Calculated properties

formula	system	functional	remark	result
Si(100)-(2×1), with one H on each dimer atom	reaction Si-H* + SiH3(NiPr2) → Si-SiH3* + HNiPr2 (ligand exchange on a hydrogen-ended surface), 1.18 nm² cell	ωB97M-V//r2SCAN+rVV10 with a CCSD(T) cluster correction	not checked against measurements	activation barrier (from the adsorbed state) 1.10 eV; transition-state energy (relative to the separated reactants) 0.58 eV; reverse barrier (from the adsorbed products) 0.92 eV; overall barrier (largest rise from any state to a later one, desorption included) 1.10 eV
methylated a-SiO$_2$ (SiOCH model) with 2.8 Si-CH$_3$ and 1.4 OH per nm²	reaction OH* + HCOOH → O2CH* + H2O, cell footprint 1.45 nm²	optB88-vdW//r2SCAN+rVV10	r2SCAN+rVV10 missed its lab check on barriers; one patch of a glass that a learned potential made; the saddle covers only part of the step; the slab may have a lower form	activation barrier (from the adsorbed state) 1.03 eV; transition-state energy (relative to the separated reactants) 0.18 eV